1. Ag$_{5}$BiF$_{8}$ [I$\bar{4}$m2]: DFT-r2SCAN energy spacing of the two uppermost valence bands 0.14 eV
2. FrSm$_{2}$CuS$_{4}$ [Cmcm]: r²SCAN+rVV10 energy spacing of the two uppermost valence bands 0.00 eV
3. Ba$_{2}$(NO$_{3}$)(OH)$_{3}$ [P$\bar{6}$2m]: DFT-r2SCAN energy spacing of the two uppermost valence bands 0.13 eV
4. C$_{11}$H$_{11}$N$_{3}$S$_{2}$ [P$\bar{1}$]: r²SCAN+rVV10 energy spacing of the two uppermost valence bands 0.23 eV
5. Ac$_{2}$AuP$_{2}$O [C2/m]: DFT-r2SCAN energy spacing of the two uppermost valence bands 0.44 eV
6. Ca$_{2}$ZnBiSb [Cmc2$_{1}$]: r²SCAN+rVV10 energy spacing of the two uppermost valence bands 0.11 eV
7. C$_{7}$H$_{12}$Cl$_{3}$NO$_{4}$S [P$\bar{1}$]: r²SCAN+rVV10 energy spacing of the two uppermost valence bands 0.01 eV
8. vacancy-ordered double perovskite Cs$_{2}$TiBr$_{6}$: r²SCAN+rVV10 energy spacing of the two uppermost valence bands 0.00 eV
9. YAgTe$_{2}$ [P2$_{1}$/c]: r²SCAN+rVV10 energy spacing of the two uppermost valence bands 0.14 eV
10. BaAg2GeF8 [P2/m]: DFT-r2SCAN energy spacing of the two uppermost valence bands 0.35 eV
11. C$_{4}$H$_{8}$MgN$_{2}$O$_{8}$S [P$\bar{1}$]: r²SCAN+rVV10 energy spacing of the two uppermost valence bands 0.03 eV
12. C6H8AgN3O2 [P2_1, no. 4]: r²SCAN+rVV10 energy spacing of the two uppermost valence bands 0.00 eV
13. Lu$_{4}$O$_{4}$Se$_{3}$ [Amm2]: DFT-r2SCAN energy spacing of the two uppermost valence bands 0.37 eV
14. diopside-type CaMgGe$_{2}$O$_{6}$: DFT-r2SCAN energy spacing of the two uppermost valence bands 0.10 eV
15. Rb$_{2}$SeF$_{6}$ [P$\bar{3}$m1]: DFT-r2SCAN energy spacing of the two uppermost valence bands 2.21 eV
16. Sm$_{3}$Si$_{2}$O$_{6}$Cl$_{5}$ [C2/m]: DFT-r2SCAN energy spacing of the two uppermost valence bands 0.00 eV
17. C$_{16}$H$_{20}$FNO$_{2}$ [P1]: r²SCAN+rVV10 energy spacing of the two uppermost valence bands 0.05 eV
18. Nd3Ga5O12 [Ia-3d]: DFT-r2SCAN energy spacing of the two uppermost valence bands 0.00 eV
19. FrAlO$_{2}$ [Fd$\bar{3}$m]: DFT-r2SCAN energy spacing of the two uppermost valence bands 0.00 eV
20. TlGeAsO4 [P21/m]: r²SCAN+rVV10 energy spacing of the two uppermost valence bands 0.00 eV
21. SbP$_{3}$O$_{9}$ [C222$_{1}$]: DFT-r2SCAN energy spacing of the two uppermost valence bands 0.00 eV
22. LuCu$_{2}$ScO$_{2}$Se$_{2}$ [P4mm]: DFT-r2SCAN energy spacing of the two uppermost valence bands 0.00 eV
23. CaO [Pm-3m]: DFT-r2SCAN energy spacing of the two uppermost valence bands 1.94 eV
24. BiBO$_{3}$ [P2/c]: DFT-r2SCAN energy spacing of the two uppermost valence bands 0.48 eV
25. CsLuS$_{2}$ [R$\bar{3}$m]: r²SCAN+rVV10 energy spacing of the two uppermost valence bands 0.00 eV
26. WSeS [P$\bar{3}$m1]: r²SCAN+rVV10 energy spacing of the two uppermost valence bands 0.00 eV
27. YMgB5O10 [P21/c]: DFT-r2SCAN energy spacing of the two uppermost valence bands 0.00 eV
28. Tl$_{2}$Ba$_{2}$S$_{3}$ [C2/m]: r²SCAN+rVV10 energy spacing of the two uppermost valence bands 0.74 eV
29. ordered K$_{0.5}$Na$_{0.5}$InCl$_{4}$ [I$\bar{4}$]: r²SCAN+rVV10 energy spacing of the two uppermost valence bands 0.00 eV
30. RbYTiS4 [P21/m]: r²SCAN+rVV10 energy spacing of the two uppermost valence bands 0.12 eV
31. C$_{16}$H$_{10}$O$_{4}$ [P2$_{1}$/c]: r²SCAN+rVV10 energy spacing of the two uppermost valence bands 0.22 eV
32. ordered Cs$_{0.5}$K$_{0.375}$Na$_{0.125}$F [R$\bar{3}$m]: DFT-r2SCAN energy spacing of the two uppermost valence bands 0.00 eV